First-principles data

We ran r2SCAN on Pt9Cu2Ag [P4/mmm, tetragonal] and found that its avg. Im ε_inter for λ from 800 to 2500 nm is 62.
When CoAsP [P2_1, monoclinic] is calculated with r2SCAN shifted to the HSE06 gap, the refractive index for 589 nm light polarised at an angle of 41° to the a-axis is 4.93, the refractive index n along [010] at λ = 589 nm is 5.01 and the n(589 nm) at 16° from c is 5.12.